* GeSiO4 (I41md), Al substituting for Ge, 1 in 6: GGA-PBEsol lattice constant a 6.090 Å, lattice constant c 5.566 Å, mean distance from the doped site to its 6 nearest neighbours 1.876 Å, change in volume per atom -0.335 %